{"compound": "BeCdSSe", "space_group": "No. 156", "method": "DFT (PBEsol)", "remark": "doubtful", "average ε∞": 6.732, "directionally averaged long-wavelength refractive index": 2.595}
{"compound": "cubic CaZrO3", "space_group": "Pm-3m", "method": "DFT (PBEsol)", "average ε∞": 4.698, "directionally averaged long-wavelength refractive index": 2.167, "ne − no": 0.000, "lab value": "CaZrO3 (orthorhombic perovskite, Pnma): refractive index 2.05 (at 589 nm, least principal value)"}
{"compound": "Y3AlN4", "space_group": "P-43m", "method": "DFT (PBEsol)", "remark": "doubtful", "average ε∞": 6.754, "directionally averaged long-wavelength refractive index": 2.599}
{"compound": "ZrGeO4", "space_group": "No. 115", "method": "DFT (PBEsol)", "remark": "doubtful", "average ε∞": 6.072, "directionally averaged long-wavelength refractive index": 2.464}
{"compound": "c-Na3PSe4", "method": "DFT (PBE)", "remark": "doubtful", "average ε∞": 5.164, "directionally averaged long-wavelength refractive index": 2.272}
{"compound": "LuAgZnP2", "space_group": "P3m1", "method": "DFT (PBEsol)", "remark": "doubtful", "average ε∞": 18.54, "directionally averaged long-wavelength refractive index": 4.306}
{"compound": "MgNaAs", "space_group": "No. 129", "system": "uniaxial [001] strain of -1.5%", "method": "DFT (PBE)", "remark": "doubtful", "average ε∞": 8.404}
{"compound": "ZnCd3S2Se2", "space_group": "No. 35", "method": "DFT (PBEsol)", "remark": "doubtful", "average ε∞": 7.152, "directionally averaged long-wavelength refractive index": 2.674}
{"compound": "Al2AsSb", "space_group": "Pmn21", "method": "DFT (PBEsol)", "remark": "doubtful", "average ε∞": 11.15, "directionally averaged long-wavelength refractive index": 3.339}
{"compound": "AlAs", "space_group": "No. 216", "system": "at the lattice parameters of AlP", "method": "DFT-LDA", "average ε∞": 9.106, "directionally averaged long-wavelength refractive index": 3.018, "ne − no": 0.000, "lab value": "unstrained AlAs (F-43m): electronic permittivity 8.16 (300 K); unstrained AlAs (zincblende, F-43m): refractive index 3.178 (300 K)"}
{"compound": "In2O3", "space_group": "No. 164", "method": "DFT (PBEsol)", "remark": "doubtful", "average ε∞": 6.558, "directionally averaged long-wavelength refractive index": 2.561, "lab value": "In2O3 (Ia-3): electronic permittivity 4.08 (single crystal); In2O3 (cubic, Ia-3): refractive index 2.093 (at 589 nm)"}
{"compound": "wurtzite CdTe", "space_group": "No. 186", "method": "PBE+D3", "remark": "doubtful", "average ε∞": 8.871, "directionally averaged long-wavelength refractive index": 2.978, "lab value": "CdTe (F-43m): electronic permittivity 7.194, refractive index 2.7 (at 3000 nm)"}
{"compound": "InScN2", "space_group": "P3m1", "method": "DFT (PBEsol)", "remark": "doubtful", "average ε∞": 7.288}
{"compound": "MoWSe2Te2", "space_group": "No. 156", "system": "+2.25% biaxial strain parallel to (0001), zero out-of-plane strain", "method": "PBE+D3(BJ)", "remark": "doubtful", "average ε∞": 15.70, "directionally averaged long-wavelength refractive index": 3.962}
{"compound": "rhombohedral TiBaO3", "system": "uniaxial [0001] strain of -1%", "method": "DFT (PBE)", "average ε∞": 5.603, "directionally averaged long-wavelength refractive index": 2.367, "ne − no": -0.143, "lab value": "unstrained TiBaO3 (P4mm): electronic permittivity 5.76 (square of refractive index), refractive index 2.39 (single crystal, wavelength not explicitly stated); unstrained TiBaO3 (tetragonal, P4mm): size of the birefringence 0.072 (single crystal, at 546.1 nm)"}
{"compound": "Al4PAs2Sb", "space_group": "Pmm2", "system": "+3% biaxial strain in the (001) plane", "method": "DFT (PBEsol)", "remark": "doubtful", "average ε∞": 10.42, "directionally averaged long-wavelength refractive index": 3.228}